Calculated properties

## aluminium nitride, substitutional ruthenium on the aluminum site (Ru_Al), charge -2, spin 3/2, about C3v symmetry, nucleus: Al with 4 N at 1.82 to 1.91 Å, 3.27 Å from the atom with the most spin, mean of 3 alike
DD-PBE0 on HSE06 geometries results
quadrupole coupling constant C_Q(²⁷Al): -5.65 MHz
net spin within the atom's Voronoi cell: 0.009 electrons

## α-aluminium oxide [R-3c], interstitial molybdenum atom (Moᵢ), charge +1, spin 1/2, about Ci symmetry, nucleus: Al with 6 O at 1.83 to 2.00 Å, 2.85 Å from the atom with the most spin, mean of 2 alike
DD-PBE0 on HSE06 geometries results
remark: the sign means little, as η is near 1
quadrupole coupling constant C_Q(²⁷Al): -2.38 MHz